{"compound": "B–O bond cleavage in the borosilicate glass cluster model [B(OH)F2-OSiH3]⁻ by HF2⁻ in aqueous solution", "system": "3 additional explicit water molecules, 1 M etchant, dissociative pathway", "method": "B3LYP-D4/C-PCM", "remark": "this method missed its lab check; continuum solvation is poor at so high a charge; rough, as its top isn't a saddle", "Gibbs energy change at 25 °C on going from the structure at the foot of the ωB97M-V barrier to the one at its top [kJ/mol]": 85.8}
{"compound": "the aqueous cleavage of the Si-Si bond of Si(SiH3)(OH)F-SiH3 (a cluster model of silicon) by F⁻", "system": "3 further explicit waters, etchant at 1 mol/L, associative path", "method": "B3LYP-D4/C-PCM", "remark": "this method missed its lab check", "Gibbs energy change at 25 °C on going from the structure at the foot of the ωB97M-V barrier to the one at its top [kJ/mol]": 70.3}
{"compound": "aqueous cleavage of the Si-O bond of Si(CH3)3-OSi(OH)3 (a cluster model of a silylated oxide or low-k film) by acetic acid", "system": "3 additional explicit water molecules, 1 M etchant, associative mechanism", "method": "B3LYP-D4/C-PCM", "remark": "this method missed its lab check", "Gibbs energy change at 25 °C on going from the structure at the foot of the ωB97M-V barrier to the one at its top [kJ/mol]": 120.6}
{"compound": "Ga-P bond breaking by OH⁻(aq) in GaP modeled as a Ga(OH)2(H2O)-PH2 cluster", "system": "no further explicit waters, etchant at 1 mol/L, hydrolysis", "method": "B3LYP-D4/C-PCM", "remark": "this method missed its lab check; the metal has fewer neighbors than in many solids, so may react far more easily than its film; the metal may hold too few waters; with so few waters the separated reactants lie too high, so the etchant seems too reactive; ωB97M-V's barriers on metals are below measured ones", "Gibbs energy change at 25 °C on going from the structure at the foot of the ωB97M-V barrier to the one at its top [kJ/mol]": 111.7}
{"compound": "the aqueous cleavage of the Si-O bond of Si(CH3)(OH)2-OSiH3 (a cluster model of a low-k organosilicate) by two HF", "system": "3 further explicit waters, etchant at 1 mol/L, its parts already together, associative path", "method": "B3LYP-D4/C-PCM", "remark": "this method missed its lab check", "Gibbs energy change at 25 °C on going from the structure at the foot of the ωB97M-V barrier to the one at its top [kJ/mol]": 71.3}
{"compound": "the aqueous cleavage of the Si-As bond of SiH2(OH)-AsH2 (a cluster model of arsenic-doped silicon) by F⁻", "system": "3 further explicit waters, etchant at 1 mol/L, associative path", "method": "B3LYP-D4/C-PCM", "remark": "this method missed its lab check", "Gibbs energy change at 25 °C on going from the structure at the foot of the ωB97M-V barrier to the one at its top [kJ/mol]": 57.0}
{"compound": "aqueous cleavage of the Si-O bond of Si(OH)-O at a corner of the prism Si6O9, on the edge between its two triangles, whose other corners bear H (a cluster model of SiO2) by water", "system": "associative reaction in pure water with 3 more waters included explicitly", "method": "B3LYP-D4/C-PCM", "remark": "this method missed its lab check", "Gibbs energy change at 25 °C on going from the structure at the foot of the ωB97M-V barrier to the one at its top [kJ/mol]": 92.2}
{"compound": "the aqueous cleavage of the Ge-Si bond of Ge(GeH3)(SiH3)(OH)-SiH3 (a cluster model of SiGe) by HF2⁻", "system": "3 further explicit waters, etchant at 1 mol/L, direct path with no adduct", "method": "B3LYP-D4/C-PCM", "remark": "this method missed its lab check; rough, as its top isn't a saddle; ωB97M-V's barriers for Ge and SiGe are far above those from measured etch rates", "Gibbs energy change at 25 °C on going from the structure at the foot of the ωB97M-V barrier to the one at its top [kJ/mol]": 162.0}
{"compound": "reaction of the F⁻ anion with the silicon nitride model compound Si(NHSiH3)2F-NHSiH3 to break the Si–N bond under aqueous conditions", "system": "3 additional explicit water molecules, 1 M etchant, associative mechanism", "method": "B3LYP-D4/C-PCM", "remark": "this method missed its lab check; ωB97M-V's Si-N barriers are far below those from measured etch rates", "Gibbs energy change at 25 °C on going from the structure at the foot of the ωB97M-V barrier to the one at its top [kJ/mol]": 105.4}
{"compound": "the aqueous cleavage of the Si-N bond of Si(NH2)3-N(SiH3)2 (a cluster model of silicon nitride) by HF with H3O⁺", "system": "3 further explicit waters, etchant at 1 mol/L, its parts already together, associative path", "method": "B3LYP-D4/C-PCM", "remark": "this method missed its lab check; probably overstates the barrier, as another protonated group would leave first; ωB97M-V's Si-N barriers are far below those from measured etch rates", "Gibbs energy change at 25 °C on going from the structure at the foot of the ωB97M-V barrier to the one at its top [kJ/mol]": 79.7}
{"compound": "the aqueous cleavage of the Si-Si bond of SiH2F-SiH3 (a cluster model of silicon) by F⁻", "system": "3 further explicit waters, etchant at 1 mol/L, associative path", "method": "B3LYP-D4/C-PCM", "remark": "this method missed its lab check; rough, as its top isn't a saddle", "Gibbs energy change at 25 °C on going from the structure at the foot of the ωB97M-V barrier to the one at its top [kJ/mol]": 81.0}
{"compound": "the aqueous cleavage of the Si-N bond of Si(OSiH3)(NH2)2-NHSiH3 (a cluster model of silicon oxynitride) by H3PO4", "system": "3 further explicit waters, etchant at 1 mol/L, associative path", "method": "B3LYP-D4/C-PCM", "remark": "this method missed its lab check; probably overstates the barrier, as another protonated group would leave first; ωB97M-V's Si-N barriers are far below those from measured etch rates", "Gibbs energy change at 25 °C on going from the structure at the foot of the ωB97M-V barrier to the one at its top [kJ/mol]": 55.6}
{"compound": "the aqueous cleavage of the Ge-H bond of Ge(SiH3)2F-H (a cluster model of SiGe) by OH⁻", "system": "3 further explicit waters, etchant at 1 mol/L, associative path", "method": "B3LYP-D4/C-PCM", "remark": "this method missed its lab check; ωB97M-V's barriers for Ge and SiGe are far above those from measured etch rates", "Gibbs energy change at 25 °C on going from the structure at the foot of the ωB97M-V barrier to the one at its top [kJ/mol]": 95.5}
{"compound": "aqueous cleavage of the Si-N bond of Si(OH)3-NHSiH3 (a cluster model of silicon nitride) by H2O2 (keeping its O-O bond)", "system": "3 additional explicit water molecules, 1 M etchant, associative mechanism", "method": "B3LYP-D4/C-PCM", "remark": "this method missed its lab check; ωB97M-V's Si-N barriers are far below those from measured etch rates", "Gibbs energy change at 25 °C on going from the structure at the foot of the ωB97M-V barrier to the one at its top [kJ/mol]": 91.0}
{"compound": "the aqueous cleavage of the Si-O bond of Si(OH)-O at a corner of the cube Si8O12, whose other corners bear H (a cluster model of SiO2) by H3PO4", "system": "3 further explicit waters, etchant at 1 mol/L, associative path", "method": "B3LYP-D4/C-PCM", "remark": "this method missed its lab check", "Gibbs energy change at 25 °C on going from the structure at the foot of the ωB97M-V barrier to the one at its top [kJ/mol]": 74.4}
{"compound": "aqueous cleavage of the Si-C bond of Si(OH)3-CH2NH2 (a cluster model of a low-k film, as made or after a plasma) by water", "system": "associative reaction in pure water with 3 more waters included explicitly", "method": "B3LYP-D4/C-PCM", "remark": "this method missed its lab check", "Gibbs energy change at 25 °C on going from the structure at the foot of the ωB97M-V barrier to the one at its top [kJ/mol]": 109.0}
{"compound": "reaction Si(OH)3-SiH3 + HCl (Si-Si cleavage, aqueous, Si cluster model)", "system": "reactants plus 3 explicit H2O, preformed etchant complex conc. 1 M, direct non-adduct route", "method": "B3LYP-D4/C-PCM", "remark": "this method missed its lab check", "Gibbs energy change at 25 °C on going from the structure at the foot of the ωB97M-V barrier to the one at its top [kJ/mol]": 139.0}
{"compound": "the aqueous cleavage of the Si-N bond of Si(NH2)(OH)2-NHSiH3 (a cluster model of silicon nitride) by HF", "system": "3 further explicit waters, etchant at 1 mol/L, associative path", "method": "B3LYP-D4/C-PCM", "remark": "this method missed its lab check; probably overstates the barrier, as another protonated group would leave first; ωB97M-V's Si-N barriers are far below those from measured etch rates", "Gibbs energy change at 25 °C on going from the structure at the foot of the ωB97M-V barrier to the one at its top [kJ/mol]": 54.4}
{"compound": "hydrolytic cleavage of the tin–oxygen bond of the SnO2 model compound Sn(OH)2F-OSn(OH)3 by H3O⁺ in aqueous acid", "system": "hydrolysis reaction, 3 additional explicit waters, etchant concentration 1 mol/L", "method": "B3LYP-D4/C-PCM", "remark": "this method missed its lab check; the metal has fewer neighbors than in many solids, so may react far more easily than its film; the metal may hold too few waters; ωB97M-V's barriers on metals are below measured ones; forms with a further bridge, which can be much lower, were left out", "Gibbs energy change at 25 °C on going from the structure at the foot of the ωB97M-V barrier to the one at its top [kJ/mol]": 42.9}
{"compound": "aqueous silicon–silicon bond oxidation in the SiH2(OH)–Si(SiH3)3 cluster model of Si with peracetic acid as the oxidizer", "system": "with 3 extra water molecules treated explicitly, 1 mol L⁻¹ etchant, oxidation via a multistep mechanism", "method": "B3LYP-D4/C-PCM", "remark": "this method missed its lab check", "Gibbs energy change at 25 °C on going from the structure at the foot of the ωB97M-V barrier to the one at its top [kJ/mol]": 72.0}
{"compound": "cleavage of the Mo–O bond by the oxygen atom of NH2OH in a MoO2(OH)-OMoO2OH cluster representing MoO3 in water", "system": "3 additional explicit waters, etchant concentration 1 mol/L, via initial coordination of the entering group to the metal", "method": "B3LYP-D4/C-PCM", "remark": "this method missed its lab check; rough, as its top isn't a saddle; the metal has fewer neighbors than in many solids, so may react far more easily than its film; the metal may hold too few waters; ωB97M-V's barriers on metals are below measured ones; forms with a further bridge, which can be much lower, were left out", "Gibbs energy change at 25 °C on going from the structure at the foot of the ωB97M-V barrier to the one at its top [kJ/mol]": 48.4}
{"compound": "aqueous Si(OH)3-NHBH2 + H3PO4 reaction (Si–N cleavage, SiBN cluster model)", "system": "extra explicit H2O: 3, etchant: 1 mol/L, pathway: direct, no adduct", "method": "B3LYP-D4/C-PCM", "remark": "this method missed its lab check; ωB97M-V's Si-N barriers are far below those from measured etch rates", "Gibbs energy change at 25 °C on going from the structure at the foot of the ωB97M-V barrier to the one at its top [kJ/mol]": 102.4}
{"compound": "the aqueous cleavage of the Si-O bond of Si(OH)3-OSiH3 (a cluster model of SiO2) by acid hydrolysis with H3O⁺", "system": "1 further explicit water, etchant at 1 mol/L, associative path", "method": "B3LYP-D4/C-PCM", "remark": "this method missed its lab check; with so few waters the separated reactants lie too high, so the etchant seems too reactive", "Gibbs energy change at 25 °C on going from the structure at the foot of the ωB97M-V barrier to the one at its top [kJ/mol]": 88.8}
{"compound": "the aqueous cleavage of the Ge-N bond of Ge(OH)3-NH2 (a cluster model of the oxidised surface of a nitride of Ge) by H3PO4", "system": "3 further explicit waters, etchant at 1 mol/L, associative path", "method": "B3LYP-D4/C-PCM", "remark": "this method missed its lab check", "Gibbs energy change at 25 °C on going from the structure at the foot of the ωB97M-V barrier to the one at its top [kJ/mol]": 39.3}
{"compound": "cleavage of the Si–C bond in Si(OSiH3)(OH)2-CH3, a molecular model of low-k organosilicate glass, by the F⁻ ion in water", "system": "3 additional explicit water molecules, 1 M etchant, associative mechanism", "method": "B3LYP-D4/C-PCM", "remark": "this method missed its lab check", "Gibbs energy change at 25 °C on going from the structure at the foot of the ωB97M-V barrier to the one at its top [kJ/mol]": 191.6}
{"compound": "aqueous cleavage of the Si-O bond of SiH2(OH)-OSiH3 (a cluster model of hydrogen silsesquioxane) by acid hydrolysis with H3O⁺", "system": "3 additional explicit water molecules, 1 M etchant, associative mechanism", "method": "B3LYP-D4/C-PCM", "remark": "this method missed its lab check; probably too high, as the hydronium must stay beside the bond", "Gibbs energy change at 25 °C on going from the structure at the foot of the ωB97M-V barrier to the one at its top [kJ/mol]": 86.0}
{"compound": "the aqueous cleavage of the Si-C bond of Si(OH)3-CH2SiH3 (a cluster model of SiC or SiCO) by water", "system": "4 further explicit waters, in pure water, associative path", "method": "B3LYP-D4/C-PCM", "remark": "this method missed its lab check", "Gibbs energy change at 25 °C on going from the structure at the foot of the ωB97M-V barrier to the one at its top [kJ/mol]": 192.2}
{"compound": "aqueous cleavage of the Si-H bond of Si-H at a corner of a ten-atom cage cut from silicon and capped with H, as on a (111) face (a cluster model of silicon) by water", "system": "associative reaction in pure water with 3 more waters included explicitly", "method": "B3LYP-D4/C-PCM", "remark": "this method missed its lab check", "Gibbs energy change at 25 °C on going from the structure at the foot of the ωB97M-V barrier to the one at its top [kJ/mol]": 160.4}
{"compound": "the aqueous cleavage of the Si-O bond of Si(CH3)(OH)2-OSiH3 (a cluster model of a low-k organosilicate) by NH3", "system": "3 further explicit waters, etchant at 1 mol/L, associative path", "method": "B3LYP-D4/C-PCM", "remark": "this method missed its lab check", "Gibbs energy change at 25 °C on going from the structure at the foot of the ωB97M-V barrier to the one at its top [kJ/mol]": 109.0}
{"compound": "reaction of the F⁻ anion with the silicon nitride model compound Si(NH2)2F-NHSiH3 to break the Si–N bond under aqueous conditions", "system": "2 additional explicit water molecules, 1 M etchant, associative mechanism", "method": "B3LYP-D4/C-PCM", "remark": "this method missed its lab check; ωB97M-V's Si-N barriers are far below those from measured etch rates", "Gibbs energy change at 25 °C on going from the structure at the foot of the ωB97M-V barrier to the one at its top [kJ/mol]": 63.5}
{"compound": "breaking of the Ga–O bond in the Ga2O3 model compound Ga(OH)2(H2O)-OGa(OH)2(H2O) by the HO2⁻ ion (its O–O bond remaining unbroken) under aqueous conditions", "system": "3 additional explicit waters, etchant concentration 1 mol/L, via initial coordination of the entering group to the metal", "method": "B3LYP-D4/C-PCM", "remark": "this method missed its lab check; the metal has fewer neighbors than in many solids, so may react far more easily than its film; the metal may hold too few waters; ωB97M-V's barriers on metals are below measured ones; forms with a further bridge, which can be much lower, were left out", "Gibbs energy change at 25 °C on going from the structure at the foot of the ωB97M-V barrier to the one at its top [kJ/mol]": 46.8}
{"compound": "aqueous-phase reaction of HF with the cyclic silicon nitride cluster Si(NH2)2NH(SiH2NH)3 that breaks the Si–N bond of Si(NH2)2-NH", "system": "3 additional explicit water molecules, 1 M etchant, associative mechanism", "method": "B3LYP-D4/C-PCM", "remark": "this method missed its lab check; probably overstates the barrier, as another protonated group would leave first; ωB97M-V's Si-N barriers are far below those from measured etch rates", "Gibbs energy change at 25 °C on going from the structure at the foot of the ωB97M-V barrier to the one at its top [kJ/mol]": 53.8}